Simulation summary

| formula | space group | case | theory | remark | result |
|---|---|---|---|---|---|
| the gas-phase protolysis ScBr3 + HCOOH → Sc(HCOO)Br2 + HBr | - | - | ωB97M-V//ωB97X-D3(BJ) | this method missed its lab check on transition metals' reaction enthalpies | H(products) − H(reactants) at 298 K -58.8 kJ/mol; Δ_rG(100 °C, 1 bar) -50.7 kJ/mol; Δ_rG(200 °C, 1 bar) -48.8 kJ/mol; Δ_rG(300 °C, 1 bar) -47.0 kJ/mol; Δ_rG(400 °C, 1 bar) -45.4 kJ/mol |
| removal of one fluorine atom from a free CF3CH=CHF molecule to leave CHFCHCF2 | - | parent molecule: (E)-1,3,3,3-tetrafluoropropene | B2GP-PLYP-D3(BJ)//ωB97X-D3(BJ) | not checked against measurements | bond dissociation energy (BDE) at 0 K 4.92 eV |
| wurtzite AlN with 8.33% Mg and 8.33% Zr on the cation sublattice | - | (0001) film at -1% biaxial strain, one quasi-random Al40Mg4Zr4N48 cell, single domain | LDA | the same calculation in r2SCAN+rVV10 missed its lab check | out-of-plane d33,f of a substrate-clamped film 5.85 pm/V |
| gas-phase dissociation InMe(OiPr) → In(OiPr) + CH3 | - | - | ωB97M-V//ωB97X-D3(BJ) | not checked against measurements | bond dissociation energy (BDE) at 0 K 0.67 eV |
| gas-phase MoOF4·SiH(OSiH3)3 reactant adduct prior to conversion into Mo(Si(OSiH3)3)(OH)F4 | - | singlet; second reactant: a molecular model of a hydride; surface modeled: silica | PW6B95-D3(BJ)//ωB97X-D3(BJ) | not checked against measurements | enthalpy relative to the separated reactants at 298 K -59.7 kJ/mol |
| Si(001)-(2×1):H | - | reaction GeCl2(g) + H* → GeHCl2* (insertion in a surface bond) at a surface Ge atom next to Si, 2.36 nm² cell | HSE06-D3(BJ)//r²SCAN+rVV10 | not checked against measurements | reactant adsorption energy (negative if bound) -0.78 eV; ΔE from reactants at infinite separation to product -1.28 eV |
| reaction Ru(acac)3(g) + 24 N2O(g) → Ru(s) + 15 CO2(g) + 21/2 H2(g) + 24 N2(g) | - | acac: acetylacetonate | ωB97M(2) with measured sublimation enthalpies | the same calculation in ωB97M-V missed its lab check | reaction enthalpy ΔH at T = 298 K -70.28 eV |
| Na atom adsorbed on free-standing defective graphene with a tetravacancy, one C and its first-neighbour shell being absent | - | - | r²SCAN+rVV10 | this method missed its lab check | E_b at the lowest-energy site, relative to the free atom (positive = bound) 2.65 eV; ΔE_TS for atom permeation, referenced to the gas-phase atom -1.92 eV; formation energy at the most stable site, referenced to bulk Na -1.52 eV; transition-state energy for passing through the sheet, relative to bulk Na -0.79 eV; energy relative to an adatom on the pristine sheet at its deepest site -1.73 eV; transition-state energy for passing through the sheet, relative to an adatom on the pristine sheet -1.00 eV |
| rhodium sesquioxide(II) | - | - | rev-vdW-DF2 | not checked against measurements | enthalpy of formation at 298 K from solid Rh and O2 gas at 1 bar (harmonic approximation) -0.810 eV per atom |
| Cu2O(100) with 5.6 bridging OH per nm² (a model of copper's native oxide) | - | reaction CoCp(CO)2 → Co(C5H5)(CO)* + CO (CoCp(CO)2 = dicarbonyl(cyclopentadienyl)cobalt), 1.43 nm² cell | r²SCAN+rVV10 | this method missed its lab check on barriers; a structure isn't fully relaxed | activation energy from the adsorbed state 1.01 eV; transition-state energy relative to the separated reactants 0.21 eV |
| gaseous AlClBr | - | name: bromochloroaluminium | ωB97M-V without VV10//ωB97X-D3(BJ) | not checked against measurements | isotropic static electronic polarizability 10.2 Å^3 |
| reaction Al(CH3CH(CH2)CH3)2(N(CH3)2)* → Al(CH3CH(CH2)CH3)2* + N(CH3)2* on Al-terminated Al3Ta(110) | - | - | harmonic transition-state theory on optB88-vdW//rev-vdW-DF2 | the same calculation in rev-vdW-DF2 missed its lab check on barriers | log10(k_f/s⁻¹) at 200 °C 5.9; log10(k_f/s⁻¹) at 300 °C 7.3; log10(k_f/s⁻¹) at 400 °C 8.3; common logarithm of the rate constant of the back reaction in s⁻¹ per site, at 300 °C and unit coverages 7.9; log10 of the reactive sticking probability at 300 °C 0.0 |
| Mo(110), with half a layer of O in threefold hollows (2×1) | - | S atom (in C4H9S; bonded to C, and to 3 Mo of the surface) of reacted BuSH (split into C4H9S (on Mo) and H (on Mo)), coverage 0.89 per nm² | PBEsol ΔSCF on r²SCAN+rVV10 geometries | not checked against measurements; other products may be lower | core-level S 2p3/2 binding-energy shift (relative to S bonded to H and C in gaseous BuSH, after adding the adsorbate-free surface's work function) -1.50 eV |
| InGaZnO4 with an amorphous structure | - | O atom (bonded to 1 In, 1 Ga and 2 Zn; 3.09 Å from the defect) at an O vacancy (charge 0; the missing O was bonded to 2 Ga and 1 Zn; nearest metals Ga at 1.1 Å, Zn at 2.1 Å, Ga at 2.8 Å, Ga at 3.0 Å and Ga at 3.2 Å) | r2SCAN | such values missed their lab check; a learned potential made the glass | oxygen-17 quadrupolar coupling C_Q 4.47 MHz; quadrupolar asymmetry 0.43 |
| the reaction Mo((CH3)3CNH2)N* → MoN* + (CH3)3CNH2* on Mo/N-terminated β-Mo2N(001) | - | - | harmonic transition-state theory on r²SCAN+rVV10//rev-vdW-DF2 | the same calculation in rev-vdW-DF2 missed its lab check on barriers; the saddle has no imaginary mode on a rigid slab; an earlier saddle may be higher; the saddle is mainly another motion than the bond's breaking | log10(k_f/s⁻¹) at 200 °C 7.7; log10(k_f/s⁻¹) at 300 °C 8.4; log10(k_f/s⁻¹) at 400 °C 8.9; common logarithm of the rate constant of the back reaction in s⁻¹ per site, at 300 °C and unit coverages 11.2 |
| monoclinic β-Ga2O3 (C2/m) with 1.67% of the O atoms replaced by Cl (9.5×10²⁰ cm⁻³) | - | periodic array of neutral dopants, site beside 3 Ga (1 of them tetrahedral), at the undoped r2SCAN lattice, no spin-orbit coupling | LAK on r²SCAN geometries | not checked against measurements | Fermi level relative to the conduction band minimum 1.015 eV |
| acid dissociation [WF6(OH)]⁻ ⇌ [WOF6]²⁻ + H⁺ in aqueous solution | - | - | PBE0-D3(BJ)/SMD//B3LYP-D4 with no outer waters and a literature proton hydration energy | the same calculation in ωB97M-V/SMD missed its lab check; the method's mean absolute error on like measurements is 4.1 log units | negative base-10 logarithm of the acid dissociation constant at 25 °C -4.9 |
| Au/o-Hf0.5Zr0.5O2/Au stack in short circuit ((001)-oriented Pca2_1 film, (111)-oriented metal) | - | 8 cation planes thick, ordered alloy, fcc Au strained to fit the film, abrupt single-domain model, polarization counted from cubic fluorite | PBEsol on r²SCAN+rVV10 geometries | the same calculation in HSE06 missed its lab check; an electrode reconstructed | n-type Schottky barrier with polarisation pointing away from the interface 2.59 eV; electron SBH at the interface on the head side of the polarization vector 2.55 eV; Φ_p (P pointing away from the interface) 1.51 eV; p-type Schottky barrier with polarisation pointing towards the interface 1.56 eV |
| monoclinic HfO2 | P21/c | Ag on Hf's site, net spin 1 μB at charge 0 and 0 μB at charge -1 | HSE06 | one charge is never the lowest (negative U); the host also self-traps holes; such energies were too low in their lab check | E_abs for hole photoemission to the valence band from q = 0 (vertical) 2.57 eV |
| F-terminated α-Al2O3(0001) (10.2 F/nm²) | - | ligand transfer F* + Si(CH3)4 → CH3* + SiF(CH3)3, which hands CH3 to a top Al atom (originally bonded to 2 O and 2 F), 1.37 nm² cell | r²SCAN+rVV10 | not checked against measurements; the starting site has a lower form | adsorption energy before reaction (negative if bound) -0.35 eV; reaction energy from the separated reactants to the separated products 0.04 eV; E(adsorbed products) − E(separated reactants) -0.76 eV; desorption energy (E_des) of the gas-phase product 0.80 eV |
| the first intermediate in the aqueous oxidation of the Si-Ge bond of SiH(GeH3)(OH)-GeH3 (a cluster model of SiGe) by H2O2 | - | 3 further explicit waters, etchant at 1 mol/L, multistep oxidation; at this point: adduct | ωB97M-V/SMD//B3LYP-D4 | - | Si-Ge Wiberg bond order (bond to the leaving group) 0.89; partial charge on the central Si from IAO population analysis 0.84 e; IAO charge on the leaving Ge 0.15 e |
| h-BN | P63/mmc | Ce on B's site | DD-RSH-CAM | - | distance between Ce and its nearest neighbor N in the +1 charge state 2.05 Å; off-center displacement of Ce (charge state +1) 1.06 Å; distance between Ce and its nearest neighbor N in the 0 charge state 2.18 Å; off-center displacement of Ce (charge state 0) 1.08 Å; distance between Ce and its nearest neighbor N in the -1 charge state 2.20 Å; off-center displacement of Ce (charge state -1) 1.13 Å |
| amorphous SiO2 (4.1 OH/nm²) | - | etch step (*O)3Si(OH) + HF(g) + MeOH(g) → (*O)3SiF + CH3OH(g) + H2O(g) (HF replacing OH, with MeOH as the proton's relay), at a site where one Si atom starts bonded to O at 1.59, O at 1.61, O at 1.64, O at 1.65 Å, 1.45 nm² cell | RPBE//r²SCAN+rVV10 | r2SCAN+rVV10 missed its lab check on barriers; one patch of a glass that a learned potential made; one site of one small amorphous model; the surface is metastable, as it has a lower form | activation barrier relative to the adsorbed state 1.35 eV; transition-state energy relative to the separated reactants 0.54 eV; E_a,rev (from the adsorbed products) 0.80 eV |
| formation of adsorbed fluorine and phosphorus atoms from adsorbed PF on silicon-terminated hexagonal MoSi2(10-11) | - | - | RPBE//rev-vdW-DF2 | not checked against measurements | reaction energy relative to isolated adsorbed species, without coadsorbate interactions -1.33 eV |
| cobalt disilicide | Fm-3m | Al diffusion via vacancies, on Si's site, paired with a vacancy of Si | r2SCAN | this method missed its lab check; a structure wasn't relaxed in its final electronic state; a saddle isn't fully relaxed; an upper bound | extrinsic diffusion activation energy (fixed vacancy concentration) 1.67 eV |
| CH3NC(ads) → CH2NC(ads) + H(ads) on Si-terminated RhSi(011) (MnP type, axes b < a < c) | - | - | RPBE//rev-vdW-DF2 | not checked against measurements | reaction energy relative to isolated adsorbed species, without coadsorbate interactions 0.16 eV |
| the reaction cyclo[CH(SiH2)CHCHCHCH]* → (Cp)* + SiH2* on Ni/Si-terminated NiSi(111) | - | - | rev-vdW-DF2 | not checked against measurements | reaction energy relative to isolated adsorbed species, without coadsorbate interactions -0.32 eV |
| amorphous Si3N4 with 4.3 NH2 and 4.3 NH per nm² | - | reaction N-H* + Ru(EtCp)2 → N-Ru(EtCp)* + EtCpH (Ru(EtCp)2 = bis(ethylcyclopentadienyl)ruthenium) at a full inhibitor layer of acetic acid (bound by AcOH + NH2* → C2H3O2* + NH3; 4.3 per nm²), less one molecule per cell,, 1.16 nm² cell, gas at 10 Pa | transition-state theory on rev-vdW-DF2//r²SCAN+rVV10 | not checked against measurements; a spectator ligand has slipped on or left its metal; an unconfirmed saddle; its edge-sharing tetrahedra may be unusually reactive; one patch of a glass that a learned potential made; the separated products may be too high; the slab has a lower form; with estimated vibrations | log10(r_net / s⁻¹) per site at 150 °C, competing reactions neglected -27.7; log10(r_net / s⁻¹) per site at 250 °C, competing reactions neglected -22.7; log10(r_net / s⁻¹) per site at 350 °C, competing reactions neglected -19.2 |
| aluminum | Fm-3m | under a constant hydrostatic pressure of 8 GPa, in tension along [111], other stresses relaxed, stress and strain counted from the hydrostatic state | r2SCAN | past the first instability in r2SCAN | true tensile stress at 20% strain 18.9 GPa; true tensile stress at 22.5% strain 19.4 GPa; true tensile stress at 25% strain 19.8 GPa; true tensile stress at 27.5% strain 20.0 GPa; true tensile stress at 30% strain 19.9 GPa; true tensile stress at 32.5% strain 19.7 GPa |
| H-terminated Si0.75Ge0.25(001)-(2×1), pseudomorphically strained to Si (−1.0%) | - | reaction Si3H8(g) + H* → SiH3* + Si2H6(g) (exchange with a surface group; the molecule's Si atom gives one of its own H atoms to the leaving group, and takes the surface's) at a surface Si atom, 2.36 nm² cell | transition-state theory on r²SCAN+rVV10 | not checked against measurements; one random arrangement of the alloy | log10 of the reaction rate per free site in s⁻¹ from the gas at 1 Torr and 400 °C -10.2; log10 of the reaction rate per free site in s⁻¹ from the gas at 1 Torr and 600 °C -7.4; log10 of the reaction rate per free site in s⁻¹ from the gas at 1 Torr and 800 °C -5.6; log10 of the reaction rate per free site in s⁻¹ from the gas at 1 Torr and 1000 °C -4.4; log10 of the rate constant in s⁻¹ from the adsorbed state at 400 °C -1.2; log10 of the rate constant in s⁻¹ from the adsorbed state at 600 °C 2.1 |
| gas-phase dissociative electron attachment e⁻ + B(OEt)3 → B(OEt)2 + OEt⁻ | - | - | r²SCAN-D4//ωB97X-D3(BJ) | not checked against measurements | reaction threshold energy from thermochemistry at 0 K 3.89 eV |
| C2H4(ads) → 2 CH2(ads) on NiSi2(111) with Si termination | - | - | rev-vdW-DF2 | not checked against measurements | reaction energy relative to isolated adsorbed species, without coadsorbate interactions 0.92 eV |